Computed values

Zr-N scission by HF at an oxidized Zr nitride surface (aqueous, cluster model Zr(OH)₃-NH₂) (3 additional explicit water molecules, 1 M etchant, pathway in which the metal first binds the incoming group) was studied in r2SCAN-D4/SMD//B3LYP-D4 (remark: this method missed its lab check; the metal has fewer neighbors than in many solids, so may react far more easily than its film; the metal may hold too few waters; ωB97M-V's barriers on metals are below measured ones), where its activation free energy at 25 °C (largest rise from the reactants or any earlier minimum) equals 45.2 kJ mol⁻¹ and its log₁₀(k_TST/s⁻¹) per bond (25 °C, [etchant] = 1 M) equals 4.9.
Within HSE06 ΔSCF on r2SCAN+rVV10 geometries, an O atom (bonded to H and C; donating an H bond to F, donating an H bond to O) of intact adsorbed hexafluoroacetylacetone (enol) on fluorinated monoclinic HfO2(-111), with 18.3 F per nm² (coverage 0.76 per nm²) (remark: not checked against measurements; the surface is metastable, as it has a lower form; a bond of the surface opens) is found to have a core-level O 1s binding-energy shift (relative to O bonded to H and C in gaseous Hhfac) of 0.17 eV.
Within ωB97M-V//ωB97X-D3(BJ), the gas-phase ligand exchange Ni(CH2CHCH2)Cp + AlH3 → NiH(CH2CHCH2) + AlH2Cp (remark: not checked against measurements) is found to have a TS enthalpy at 298 K relative to separated reactants (singlet pathway, step 1 of 2) of -7.8 kJ mol⁻¹.
(cyclopentadienyl)tris(dimethylamido)hafnium adsorbed on a full inhibitor layer of hexafluoroacetylacetone (enol) (bound by Hhfac + NH2* → C5HO2F6* + NH3; 1.7 per nm²) on amorphous Si₃N₄ with 4.3 NH₂ and 4.3 NH per 100 Å² of surface (lateral cell area: 1.16 nm²) was studied in HSE06-D3(BJ)//r2SCAN+rVV10 (remark: not checked against measurements; one patch of a glass that a learned potential made; the slab has a lower form), where its molecular E_ads, negative for exothermic adsorption equals -0.60 eV.
Within optB88-vdW//rev-vdW-DF2, NH₃(ads) → NH₂(ads) + H(ads) on Mo(110) at a F precoverage of 7.1 nm⁻² (simulation cell of 1.12 nm² in the surface plane) (remark: the same calculation in rev-vdW-DF2 missed its lab check on clean surfaces' barriers; the barrier may be too high, as the path starts above the reactants' lowest state; the layer rearranges into a higher form than its reference, and a lower one may exist) is found to have an Ea from the adsorbed reactant of 1.08 eV, an activation barrier for the back reaction starting from separately adsorbed products of 1.37 eV and a transition-state destabilization relative to the clean surface, both energies referenced to the gas (positive = less stable) of 0.27 eV.
Within HSE06, Ca₄Ni₄Ge₃ (space group No. 63) (relaxed using the r2SCAN functional, a the shortest axis and c the longest) is found to have an areal ballistic conductance for transport normal to the (111) plane of 0.483 ×10¹⁵ S/m².
Within r²SCAN, an O atom (bonded to 2 In, 1 Ga and 1 Zn; 3.92 Å from the defect) at interstitial H (charge +1; as a hydroxyl; nearest metals Zn at 2.4 Å, Zn at 2.5 Å, Ga at 2.6 Å, In at 2.8 Å and Zn at 2.8 Å) in amorphous phase of InGaZnO₄ (270 K/ps quench) (remark: such values missed their lab check; a learned potential made the glass; includes a lasting rearrangement of the glass) is found to have a ¹⁷O NMR quadrupolar coupling parameter C_Q of 3.08 MHz and an electric field gradient asymmetry parameter of 0.46.
Within rev-vdW-DF2, solid Mg(C5Me5)2 (crystalline molecular solid, P21/c symmetry, primitive-cell Z = 6) is found to have an average Mg-C bond distance of 2.302 Å, a shortest intermolecular C···H distance of 2.62 Å, a shortest intermolecular H···H distance of 2.14 Å and a shortest intermolecular C···C distance of 3.34 Å.
Within r2SCAN + Boltzmann transport with a constant relaxation time, OsAl (space group No. 221) (crystal structure from r2SCAN) (remark: this method missed its lab check on Hall coefficients for a constant mean free path) is found to have a low-field ordinary Hall constant at 295 K (positive if hole-like) of 1.53 ×10⁻¹⁰ m³/C.
Within HSE06, Ag(Ti) in rutile titanium dioxide (space group No. 136) (overall spin moment 1 μB when the defect charge is -2, 0 μB when it is -3) (remark: depends on the cell's size; the host also self-traps holes; from an extrapolated curve; such barriers missed their lab check, and real ones can be far lower) is found to have a classical hole trapping barrier from configuration-coordinate potential energy curves, defect charge -3 before capture of 0.41 eV.
The etch step (*C)3SiF + HF(g) → (*C)2SiF2 + *CH (HF breaking the Si-C back bond) on (0001)-oriented 4H-SiC in which every outermost silicon atom carries one fluorine atom (periodic slab with a lateral area of 0.98 nm²) was studied in RPBE//r2SCAN+rVV10 (remark: not checked against measurements; on the hexagonally stacked one of this polytype's two terraces), where its energy of adsorption before reaction (negative = favourable) equals 0.03 eV and its reaction energy ΔEr (product relative to isolated reactants) equals 1.99 eV.
Within r2SCAN+rVV10//rev-vdW-DF2, the reaction HiPr-amd* → iPr-amd* + H* on Cu(111) (HiPr-amd: N,N'-diisopropylacetamidine, iPr-amd: N,N'-diisopropylacetamidinate) (remark: the same calculation in rev-vdW-DF2 missed its lab check) is found to have an Ea from the adsorbed reactant of 0.85 eV and a transition-state level on the energy profile, with the gas-phase reactant as zero of -0.51 eV.
tetragonal Hf₀.₅Zr₀.₅O₂:Al,Ta (P42/nmc, 6.25% Al and 6.25% Ta relative to all cations) (in-plane lattice fixed to the polar phase's (001) plane at +2% biaxial strain, most stable orientation of this phase, one Hf₁₄Zr₁₄Al₂Ta₂O₆₄ special quasirandom structure) was studied in r2SCAN+rVV10 (remark: not checked against measurements; the tetragonal cell is distorted, and is tetragonal only on average), where its average high-frequency dielectric constant ε∞ equals 4.75.
Within PBEsol, vacancy-assisted diffusion of substitutional F on O sites in alpha-alumina (space group No. 167) (path: the lowest for long-range travel, charge +3) (remark: the pair may not be bound; not checked against measurements) is found to have a migration energy barrier of 1.42 eV.
Within PBEsol on HSE06 geometries, C on Si's site next to N on Si's site in diamond cubic Si (space group Fd-3m) (charge 0, spin 1/2, about C3v symmetry, nucleus: Si with 1 C at 1.90 Å and 3 Si at 2.38 to 2.41 Å, 1.9 Å from the atom with the most spin, mean of 3 alike) (remark: sensitive to the k-mesh) is found to have an integrated spin magnetization in the atom's Voronoi volume of 0.012 electrons.
F migration by the interstitial mechanism in Ni2Si (space group Pnma) was studied in PBEsol on rescaled r2SCAN geometries (remark: not checked against measurements), where its classical migration barrier in the [010] direction (no zero-point correction) equals 0.34 eV and its migration energy Em along [010] including r2SCAN ZPE equals 0.33 eV.